Calculated properties

PtAu₂Zn [P4mm]; r2SCAN meta-GGA; reflectivity (450 nm): 52 %; reflectivity (550 nm): 62 %; reflectivity (633 nm): 71 %; reflectivity (650 nm): 73 %